Calculated properties

With DFT-r2SCAN, we obtain for a neutral Si vacancy (site 1 of 3) in Ca2TiPt3Si4 (space group P-4m2) (40-atom cell) a density of states N(E) averaged over approximately E_F ± 0.4 eV of 0.458 states/eV per atom.

Calculations on a bismuth-on-scandium substitution in scheelite-type scandium vanadate (space group I4₁/a, #88) (on 1 of 8 sublattice sites) with SCAN+rVV10 (remark: doubtful: it includes the strain energy of another functional's geometry) yield an energy of substitution of 7.00 eV.